Computed values

Within LDA, Ni replacing Pd (NiPd) in a sheet of FePd2O6 (1/8 substitution) (remark: doubtful: it includes the strain energy of another functional's geometry) is found to have a substitution energy E_sub of -1.9 eV.
Hf4GaGeC2 (space group P-6m2, No. 187) was studied in MACE-MPA-0 (machine-learned potential), where its lowest zone-center optical phonon frequency (negative if imaginary) equals 55.11 cm⁻¹.